Calculated properties

Compound & Space group & measured & Functional & Remark & Result \\
\hline
tetragonal AuCs$_4$Cl$_3$ & P4/mmm & - & r²SCAN+rVV10 & - & volume 34.9 Å³ per atom \\
RbTe & P-62m & - & an independent-particle absorption spectrum (r²SCAN, shifted to HSE06's gap) & by direct transitions alone, 2.04 eV above the indirect gap & photon energy at which absorption reaches 1 per μm 3.28 eV \\
tetragonal Ni$_2$CaGe$_2$ & I4/mmm & - & DFT-PBEsol & - & resistivity at 300 K 17.6 μΩ cm \\
orthorhombic BaSb$_2$Xe$_5$F$_{22}$ & Fmmm & - & r²SCAN, at 0 K, by one route & - & spontaneous polarisation 0.0 μC/cm² \\
rhombohedral HgSi$_2$O$_4$ & R-3m & - & DFT (r2SCAN) & - & calculated band gap 1.56 eV \\
La3Th & Pmmm & - & DFT (r2SCAN) & - & calculated band gap 0.00 eV \\
triclinic Hg$_3$Ge$_3$Si$_5$O$_{17}$ & P1 & - & hybrid DFT (HSE06) & - & calculated band gap 3.19 eV \\
orthorhombic dithallium tritelluride (Tl$_2$Te$_3$) & Pnma & - & DFT (r2SCAN) & - & energy above competing phases 9 meV/atom \\
Na2HgI4 & I-42m & - & r²SCAN+rVV10 & - & static permittivity 7.4 \\
LiNO3 & R-3c & refractive index = 1.435 (at 589 nm, along c) & r²SCAN, of the electrons alone, at long wavelengths & - & refractive index 1.600; birefringence 0.265 \\
MnH3AsO6 & P63 & - & DFT (r2SCAN) & - & volume 8.9 Å³ per atom \\
cubic OsBaO$_3$ & Pm-3m & - & DFT (r2SCAN) & - & energy of formation -1.90 eV per atom \\
Li2Hg2Te3 & Imm2 & - & hybrid DFT (HSE06) & - & calculated least direct gap 1.22 eV \\
hexagonal MoWTe$_4$ & P-6m2 & - & DFT (r2SCAN) & - & hole mass in the heaviest direction 1.56 mₑ; holes' distance to the next band at their edge 0.29 eV; electrons' least distance to the next band, among the states near their edge 0.50 eV; holes' least distance to the next band, among the states near their edge 0.14 eV; mean mass of the heavier carrier in r2SCAN 0.77 mₑ; contrast between the electrons' and the holes' directions in r2SCAN 2.6 \\
ThOs(CN)6 & P312 & - & r²SCAN+rVV10 & - & energy of formation -0.18 eV per atom \\
tetragonal Bi$_2$SrLiBr & I4/mmm & - & DFT (r2SCAN) & - & net moment 0.00 μB per atom \\
NaBF4 & I-42m & - & DFT (r2SCAN) & - & electronic permittivity 1.76; lowest optical vibration at Γ 119 cm⁻¹; highest vibration at Γ, with the longitudinal shift 1156 cm⁻¹; mean frequency of the polar vibrations 167 cm⁻¹ \\
BeGe2F6 & C2 & - & r²SCAN, of the electrons alone & - & birefringence 0.099; refractive index 1.588 \\
cubic SnCoHfLi & F-43m & - & r²SCAN+rVV10 & - & calculated band gap 1.22 eV \\
tetragonal ditantalum boride (Ta$_2$B) & I4/m & Ta2B (tetragonal, I4/mcm): density = 15.2 g/cm³ & DFT (r2SCAN) & - & density 15.19 g/cm³; energy above competing phases 24 meV/atom; cohesive energy 7.96 eV/atom; states at Fermi level 0.45 per eV per atom \\
elpasolite GaNaRb$_2$F$_6$ & - & - & DFT (r2SCAN) & - & calculated band gap 7.27 eV \\
trigonal MoTa$_2$S$_6$ & P3m1 & - & rev-vdW-DF2 & - & net moment 0.00 μB per atom \\
monoclinic TiLi$_3$SbO$_6$ & C2 & - & DD-r²SCANH with spin-orbit coupling & - & excess of the least direct gap over the band gap by DD-r2SCANH 0.17 eV \\
monoclinic indium monosulfide (InS) & C2/m & InS (orthorhombic, Pnnm): density = 5.2 g/cm³ (298 K) & r²SCAN+rVV10 & - & density 5.19 g/cm³; energy above competing phases 11 meV/atom; cohesive energy 3.54 eV/atom \\
YZr2 & P6/mmm & - & DFT-PBEsol & - & logarithmic mean energy of the phonons that couple 13.8 meV; London penetration depth without defects 73 nm; coherence length without defects 82 nm; spread of the superconducting gap over the Fermi surface 77 %; product of λ and the phonons' mean square energy 145 meV² \\
rhombohedral Zr$_2$CN & R-3m & - & DFT (r2SCAN) & - & logarithmic mean energy of the phonons that couple in r2SCAN 38.1 meV; London penetration depth without defects in r2SCAN 37 nm; coherence length without defects in r2SCAN 326 nm; spread of the superconducting gap over the Fermi surface in r2SCAN 31 %; product of λ and the phonons' mean square energy in r2SCAN 1087 meV² \\
tetragonal Pb$_2$Cs$_3$I$_3$Cl$_4$ & I4/mmm & - & r²SCAN+rVV10 & - & net moment 0.00 μB per atom \\
tetragonal ScLaSi & I4/mmm & - & r²SCAN+rVV10 & - & density 4.61 g/cm³; energy above competing phases -23 meV/atom; cohesive energy 5.13 eV/atom; states at Fermi level 0.55 per eV per atom \\
hexagonal CuYbGe & P6$_3$/mmc & - & DFT (r2SCAN) & - & resistivity at 300 K of a square wire 8 nm wide in r2SCAN 36.7 μΩ cm \\
tetragonal Ti$_2$BiKO$_6$ & P4mm & K0.5Bi0.5TiO3 (alloy, tetragonal, P4mm): density = 5.77 g/cm³ (ceramic, 298 K, X-ray density, powder XRD Rietveld) & DFT (r2SCAN) & - & density 5.74 g/cm³; cohesive energy 5.61 eV/atom \\
rhombohedral yttrium oxychloride & - & - & hybrid DFT (HSE06) & - & calculated band gap 5.78 eV \\
monoclinic Os$_3$Nd$_2$B$_5$ & C2 & - & DFT (r2SCAN) & 4f levels left out & calculated band gap 0.00 eV \\